Simulation summary

formula  symmetry  case  functional  remark  result  measured
C at the (11-22)[1-100] symmetric tilt grain boundary in hcp Ru  -  1.06 solute atoms per nm²  PBEsol  the same calculation in r2SCAN missed its lab check  segregation energy at the most stable site, relative to the most stable site in bulk Ru (negative = bound) -0.98 eV  -
amorphous SiO2 with 4.1 OH per nm²  -  tetrakis(dimethylamido)hafnium adsorbed on a full inhibitor layer of HCOOH (bound by HCOOH + OH* → CHO2* + H2O; 4.1 per nm²), less one molecule per cell,, 1.45 nm² cell  rev-vdW-DF2//r2SCAN+rVV10  not checked against measurements; one patch of a glass that a learned potential made; the slab has a lower form  energy of molecular adsorption, with negative values meaning bound -0.84 eV  -
amorphous In-Ga-Zn-O (In:Ga:Zn = 1:2:1)  -  O atom (bonded to 1 In and 2 Ga; 3.95 Å from the defect) at an O vacancy holding one H (charge -1; as H on metal; the missing O was bonded to 1 Ga and 3 Zn; nearest metals Zn at 1.7 Å, Zn at 1.8 Å, Zn at 2.3 Å, Ga at 2.8 Å and In at 3.5 Å)  r²SCAN  not checked against measurements; a learned potential made the glass; metals trap two of the electrons, and in HSE06 such forms are almost never as stable as charge +1; without the cell's charged background, about 0.2 eV higher per unit of positive charge; with the core hole its sign may differ  ΔEB(O 1s, initial state) with respect to the pristine-film O average -0.11 eV; initial-state O 1s core-level binding energy shift relative to the same atom in the defect-free structure -0.22 eV  -
NiSi  Pnma  (010) surface, axes: 5.2 × 3.4 × 5.6 Å  optB88-vdW//rev-vdW-DF2  not checked against measurements  WF 5.01 eV  NiSi (Pnma): work function 4.84 eV
an isolated pair of neutral Na and Tl atoms  -  lowest electronic state found, head-on collision, by centre-of-mass energy  scalar-relativistic r2SCAN  not checked against measurements; lacks spin-orbit coupling, which matters here  r_min(E = 1 eV) 2.180 Å; r_min(E = 3 eV) 1.941 Å; r_min(E = 10 eV) 1.613 Å; r_min(E = 30 eV) 1.324 Å; r_min(E = 100 eV) 1.038 Å  -
gaseous ZrF2(NMe2)  -  name: (dimethylamido)difluorozirconium  r2SCAN-D4//ωB97X-D3(BJ)  not checked against measurements  vertical ionization energy 6.79 eV; adiabatic IE 6.67 eV; VEA 0.37 eV; adiabatic electron affinity 0.43 eV; vertical electron detachment energy of the anion 0.45 eV  -
monoclinic HfO2  P21/c  Te on O's site, on the O site with 4 Hf neighbours at a mean 2.20 Å, net spin 1 μB at charge +3 and 0 μB at charge +2, in a metastable form at charge +2  r²SCAN  it has rearranged away from the named sites; one charge is never the lowest (negative U); such values missed their lab check  lattice relaxation energy in charge state +3, starting from the relaxed structure of charge state +2 1.08 eV; Huang–Rhys factor S for relaxation in charge state +3 from the geometry of charge state +2 34; energy of the effective phonon mode at charge +3, 1D configuration coordinate for the +3/+2 transition 26 meV; lattice relaxation energy in charge state +2, starting from the relaxed structure of charge state +3 1.25 eV; Huang–Rhys factor S for relaxation in charge state +2 from the geometry of charge state +3 40; energy of the effective phonon mode at charge +2, 1D configuration coordinate for the +3/+2 transition 26 meV  -
scission of OSiO* into SiO* and O* on Si-terminated MnP-type RhSi(011) (cell axes ordered b < a < c)  -  -  rev-vdW-DF2  this method missed its lab check  Ea from the adsorbed reactant 1.28 eV  -
amorphous In-Ga-Zn-O (In:Ga:Zn = 1:3:2)  -  Ga atom (bonded to 4 O; 3.21 Å from the defect) at interstitial H (charge +1; as a hydroxyl; nearest metals Ga at 2.4 Å, Zn at 2.5 Å, Ga at 2.9 Å, In at 3.0 Å and In at 3.0 Å)  r²SCAN  such values missed their lab check; a learned potential made the glass  ⁷¹Ga NMR quadrupolar coupling parameter C_Q 9.7 MHz; asymmetry ηQ of the quadrupole coupling tensor 0.34  -
the gas-phase reaction HfI4 + cyclo[OSiH2OSiH2OSiH2OSiH2] → Hf(OSiH2OSiH2OSiH2OSiH2I)I3  -  second reactant: a molecular model of a siloxane ring of four Si; surface modeled: silica  ωB97X-D3(BJ)  the new group bends back onto the metal, which a surface may not allow; the bond is only partly broken in the product  ΔS of reaction at 1 bar and 298 K -179.2 J/(mol K); zero-point energy correction to the reaction enthalpy 1.1 kJ/mol  -
reaction Cu(hfac)* + O* → Cu* + CF3C(O)2CHC(CF3)O* on Cu(111)  -  hfac: hexafluoroacetylacetonate  rev-vdW-DF2  this method puts whole depositions too far uphill  energy of reaction with all species adsorbed separately 0.52 eV  -
amorphous In-Ga-Zn-O (In:Ga:Zn = 2:1:2)  -  In atom (neighbours O at 2.08, 2.08, 2.10 and 2.11 Å; nearest metal Zn at 3.23 Å; 4.71 Å from the defect) at an O vacancy (charge +1; the missing O was bonded to 1 In, 1 Ga and 1 Zn; nearest metals Ga at 1.7 Å, Zn at 1.9 Å, In at 2.1 Å, Zn at 3.3 Å and In at 3.4 Å)  r²SCAN  a learned potential made the glass; this form is never the stable one in HSE06  atomic s spin population ρs in the PAW sphere 0.004 electrons; l = 1 projected spin population in the atom's PAW augmentation sphere 0.002 electrons; d-orbital spin population in the atom's PAW sphere 0.001 electrons  -
aqueous equilibrium [Sb(OH)4]⁻ + C4H6O6 ⇌ [Sb(C4H3O6)(OH)(H2O)]⁻ + 2 H2O  -  ligand, in any protonation state: L-tartrate  r2SCAN-D4/SMD//B3LYP-D4 with 12 explicit outer waters  not checked against measurements, and ωB97M-V/SMD's mean absolute error on binding constants is 1.8 log units  log K at 25 °C 13.2  -
Ga_Nb defect 4.1 Å beneath the Si-terminated (10-12) surface of NbSi2  -  -  rev-vdW-DF2  this method missed its lab check on pure metals  Ga-on-Nb defect formation energy E_f (chemical potentials: gas-phase GaH3 − 3/2 H2 for Ga, elemental solid for Nb) 2.34 eV  -
gaseous MgFCl⁺  -  doublet, cation of: chlorofluoromagnesium  ωB97X-D3(BJ)  -  harmonic wavenumber of normal mode 1 of 4 in order of increasing frequency 42 1/cm; harmonic wavenumber of normal mode 2 of 4 in order of increasing frequency 54 1/cm; harmonic wavenumber of normal mode 3 of 4 in order of increasing frequency 251 1/cm; harmonic wavenumber of normal mode 4 of 4 in order of increasing frequency 820 1/cm  -
single Cu atom on freestanding 1H-MoSe2 monolayer with two adjacent Se column vacancies (four Se atoms missing)  -  initial adsorption site, periodic layer of 77 atoms per supercell  HSE06+rVV10 on r2SCAN+rVV10 geometries  -  energy of the highest occupied state referenced to the atom-side vacuum level -5.40 eV; bottom empty electronic level, measured from the vacuum level on the side where the atom sits -4.54 eV  -
isolated neutral Ti–Mn atom pair  -  lowest electronic state identified  scalar-relativistic r2SCAN  -  energy of the second-lowest electron configuration found relative to the lowest at r = 0.2 Å 0.40 eV; energy of the second-lowest electron configuration found relative to the lowest at r = 0.25 Å 0.18 eV; energy of the second-lowest electron configuration found relative to the lowest at r = 0.3 Å 0.81 eV; energy of the second-lowest electron configuration found relative to the lowest at r = 0.35 Å 0.08 eV; energy of the second-lowest electron configuration found relative to the lowest at r = 0.4 Å 0.61 eV; energy of the second-lowest electron configuration found relative to the lowest at r = 0.5 Å 0.60 eV  -
clean Si(001)-(2×1) with a single subsurface P dopant atom just under the site  -  reaction PH3(g) → PH2* + H* (dissociative adsorption) at the two atoms of one dimer (bare Si and bare Si), A = 2.36 nm² per surface cell  rev-vdW-DF2//r2SCAN+rVV10  not checked against measurements; the adsorbed state is at another site  ΔE_ads before reaction (negative if bound) -1.12 eV  -
the aqueous cleavage of the Ta-O bond of TaO(OH)2-OTaO(OH)2 (a cluster model of Ta2O5) by acid hydrolysis with H3O⁺  -  no further explicit waters, etchant at 1 mol/L, hydrolysis  PBE0-D3(BJ)/SMD//B3LYP-D4  this method missed its lab check; the metal has fewer neighbors than in many solids, so may react far more easily than its film; the metal may hold too few waters; with so few waters the separated reactants lie too high, so the etchant seems too reactive; ωB97M-V's barriers on metals are below measured ones; forms with a further bridge, which can be much lower, were left out  Δ‡G at 25 °C (greatest increase from the reactants or any preceding local minimum) 55.8 kJ/mol; log10 of the per-bond transition state theory rate in s⁻¹ at 25 °C in 1 M etchant 3.0  -
amorphous In-Ga-Zn oxide (In:Ga:Zn = 2:1:1)  -  O atom (bonded to 3 In and 1 Ga; 2.72 Å from the defect) at an O vacancy (charge +2; the missing O was bonded to 1 In and 2 Ga; nearest metals In at 2.1 Å, Ga at 2.6 Å, Ga at 2.7 Å, Zn at 3.2 Å and In at 3.3 Å)  LAK on r2SCAN geometries  such values missed their lab check; a learned potential made the glass  C_Q(¹⁷O) -1.36 MHz  -
cadmoselite (CdSe)  -  Cd-site Mo (Mo_Cd)  HSE06  -  maximum stable charge state, q_max 2 e; minimum stable charge q_min 0.00 e  -
reaction Ti(CH3CH(CH2)CH3)Br3* → Ti(CH3C(CH2)CH3)Br3* + H* on Al-terminated γ-TiAl(110)  -  -  rev-vdW-DF2  this method puts whole depositions too far uphill  energy of reaction with all species adsorbed separately 0.15 eV  -
elementary step H2* → 2 H* on the Si termination of tetragonal MoSi2(112) at a precoverage of 9.7 H nm⁻²  -  in-plane cell area 1.24 nm²  optB88-vdW//rev-vdW-DF2  not checked against measurements; the surface itself rearranges  energy of reaction with all species adsorbed separately 0.15 eV  -
amorphous InGaZnO4 of low density (5.53 g/cm³)  -  O atom (bonded to 2 Ga and 1 Zn at 1.87 to 1.94 Å), defect-free, quenched sample 4  r²SCAN  such values missed their lab check; a learned potential made the glass  C_Q(¹⁷O) 5.40 MHz; asymmetry ηQ of the quadrupole coupling tensor 0.57  -
MoO2F4³⁻ ion in water solution  -  distorted octahedral, S = 1/2  B3LYP-D4/C-PCM with no outer waters  -  shortest bond distance d(Mo–F) 2.038 Å; longest Mo–F bond length 2.131 Å; Mo–O distance (terminal oxo) 1.774 Å  -
NbOI2-type monolayer of NbOCl2 in its polar form  -  doped by two symmetric gates, carriers at 300 K, atoms held fixed  r2SCAN+rVV10  not checked against measurements; rough if the carriers fill a light pocket  EF − EV at p = 10×10¹³ cm⁻² 16 meV; EF − EV at p = 3×10¹³ cm⁻² 54 meV; EF − EV at p = 1×10¹³ cm⁻² 83 meV; Fermi energy minus conduction-band-edge energy for a 2D electron concentration of 1×10¹³ cm⁻² 17 meV; Fermi energy minus conduction-band-edge energy for a 2D electron concentration of 3×10¹³ cm⁻² 77 meV  -
tetragonal (P42/nmc) HfO2 with Sc on 6.25% of the cation sites and compensating vacancies on 1.56% of the O sites  -  clamped to the polar phase's (111) plane at +2% biaxial strain, in its own lowest orientation, one quasi-random Hf30Sc2O63 cell  r²SCAN  not checked against measurements; the tetragonal cell is distorted, and is tetragonal only on average  shortest edge length of the pseudo-cubic unit cell 5.086 Å; intermediate pseudo-cubic cell parameter 5.092 Å; long-axis lattice parameter of the pseudocubic cell 5.218 Å  -
clean (0001) surface of hexagonal La2O3  -  Cl atom (bonded to 3 La of the surface) of the adsorbed product of the step MoO2Cl2 → MoO2Cl* + Cl*, surface coverage 0.83 nm⁻²  r2SCAN ΔSCF on r2SCAN+rVV10 geometries  not checked against measurements; the product may have lower forms; a little less sure, as it converged slowly  Cl 2p3/2 core-level shift (CLS) from the line of Cl bound to Mo in gas-phase MoO2Cl2 -3.38 eV; electronic relaxation part of the chlorine 2p3/2 XPS shift, referenced to Cl attached to Mo in MoO2Cl2 vapour -1.16 eV  -
O2 on free-standing graphene  -  intact molecule, surface coverage 0.77 nm^-2  rev-vdW-DF2//r2SCAN+rVV10  not checked against measurements  adsorbate binding energy Eb (more negative = stronger binding) -0.11 eV  -
antiferrodistortive TiSrO3  -  Ti-site Cu (Cu_Ti), charge -1, spin 1, about C1 symmetry, nucleus: O with 1 Ti at 1.88 Å, 1 Cu at 1.99 Å and 3 Sr at 2.65 to 2.73 Å, 1.99 Å from the atom with the most spin, mean of 3 alike  r2SCAN on HSE06 geometries  some of the distortion may be the host's own; in a test radical the isotropic part was over 25% off the all-electron value  isotropic part of the ¹⁷O hyperfine tensor -30.3 MHz; anisotropic part b of the ¹⁷O hyperfine interaction (A∥ = a_iso + 2b) -10.6 MHz  -
germanium on the boron site in freestanding monolayer h-BN  -  -  HSE06  such sites, shapes and spins missed their lab check  total magnetic moment (spin only) in charge state +1 0.0 Bohr magnetons; dNN(Ge–N), q = +1 1.71 Å; Bader charge on Ge (q = +1) 2.11 e; total magnetic moment (spin only) in charge state 0 1 Bohr magnetons; dNN(Ge–N), q = 0 1.81 Å; Bader charge on Ge (q = 0) 1.63 e  -
planar-constrained hexagonal h-GaN with 16.7% of the cations replaced by Y  -  -1% biaxial strain relative to the wurtzite phase's (0001) plane, one Ga40Y8N48 SQS cell  r2SCAN+rVV10  not checked against measurements  a-axis lattice parameter 3.252 Å; cell parameter c 5.303 Å  -